Computed values

(111)-oriented bixbyite In$_{2}$O$_{3}$ with a clean surface, reaction InCl3(en)* + 3 H* (on O) → In vacancy holding 3 H + InCl3(en)(g) (en = ethylenediamine) at a top In atom (originally bonded to 5 O), 1.78 nm² slab cell by r²SCAN+rVV10 (remark: not checked against measurements; a state may be metastable; the last uptake includes an O atom's return to its site) → etch product desorption energy 3.69 eV
(10$\bar{1}$4) surface of NiCl$_{2}$, reaction Ni(PF3)2* + 2 Cl* → Ni vacancy + NiCl2(PF3)2(g) at a top Ni atom (originally bonded to 5 Cl), 1.44 nm² slab cell by HSE06-D3(BJ)//r²SCAN+rVV10 (remark: not checked against measurements; another spin state is close in energy) → etch product desorption energy 2.01 eV
surface-fluorinated α-Al$_{2}$O$_{3}$(0001), 10.2 F nm⁻², reaction Al(CH3)3* → Al vacancy + Al(CH3)3(g) at a top Al atom (originally bonded to 3 F and 3 O), 1.37 nm² supercell with the surface rebuilt by ωB97M-V//r²SCAN+rVV10 (remark: not checked against measurements; a state may be metastable; the starting site has a lower form; the surface has many rebuilt forms, and lower ones may exist) → etch product desorption energy 3.21 eV
(001) surface of CuCl$_{2}$, reaction CuI* + Cl* → Cu vacancy + CuClI(g) at a top Cu atom (originally bonded to 4 Cl), 1.67 nm² slab cell by rev-vdW-DF2//r²SCAN+rVV10 (remark: not checked against measurements; a lower magnetic state may exist; its electronic state is in doubt) → etch product desorption energy 2.66 eV
surface-fluorinated wurtzite ZnO(10$\bar{1}$0), θ(F) = 11.9 nm⁻², reaction Zn(HCOO)* + F* → Zn vacancy + ZnF(HCOO)(g) at a top Zn atom (originally bonded to 4 F and 1 O), 1.34 nm² slab cell by HSE06-D3(BJ)//r²SCAN+rVV10 (remark: not checked against measurements; the surface is metastable, as it has a lower form) → etch product desorption energy 2.62 eV
non-crystalline AlF$_{3}$, reaction Al(NMe2)3* → Al vacancy + Al(NMe2)3(g) at a top Al atom (originally bonded to 5 F), 1.39 nm² slab cell by ωB97M-V//r²SCAN+rVV10 (remark: not checked against measurements; one site of one small amorphous model) → etch product desorption energy 4.31 eV
fluorinated β-Ga$_{2}$O$_{3}$ (010) surface with an F coverage of 11.6 nm⁻², reaction GaH* + 2 F* → Ga vacancy + GaHF2(g) at a top Ga atom (originally bonded to 3 F and 2 O), 1.37 nm² slab cell by HSE06-D3(BJ)//r²SCAN+rVV10 (remark: not checked against measurements; a state may be metastable; the surface is metastable, as it has a lower form) → etch product desorption energy 4.05 eV
fluorinated m-ZrO$_{2}$($\bar{1}$11), F areal density 18.0 × 10¹⁴ cm⁻², reaction ZrBr2* + 2 F* → Zr vacancy + ZrF2Br2(g) at a top Zr atom (originally bonded to already come out onto the surface, 6.4 Å from its site, and has 6 F), 1.33 nm² supercell with the surface rebuilt by RPBE//r²SCAN+rVV10 (remark: not checked against measurements; the surface has many rebuilt forms, and lower ones may exist; the surface is metastable, as it has a lower form) → etch product desorption energy 0.64 eV
β-ZrF4(100), reaction Zr(hfac)4* → Zr vacancy + Zr(hfac)4(g) at a top Zr atom (originally bonded to 6 F), 1.54 nm² cell by RPBE//r²SCAN+rVV10 (remark: not checked against measurements; a state may be metastable; crowded by its periodic images) → etch product desorption energy -2.18 eV
HfF$_{4}$ (100) with one HfF$_{4}$ unit added, reaction HfCl* + 3 F* → HfF3Cl(g) at the added Hf atom (originally bonded to 6 F), 1.52 nm² slab cell by r²SCAN+rVV10 (remark: not checked against measurements) → etch product desorption energy 2.04 eV
(0001) surface of LaF$_{3}$, reaction LaI2* + F* → La vacancy + LaFI2(g) at a top La atom (originally bonded to 9 F), 1.33 nm² slab cell by RPBE//r²SCAN+rVV10 (remark: not checked against measurements) → etch product desorption energy 2.88 eV
ScF3(100) at its fivefold site, reaction ScCl2* + F* → Sc vacancy + ScFCl2(g) at a top Sc atom (originally bonded to 5 F), 1.62 nm² cell by rev-vdW-DF2//r²SCAN+rVV10 (remark: not checked against measurements; a state may be metastable; the vacancy's form may be peculiar to r2SCAN+rVV10) → etch product desorption energy 4.81 eV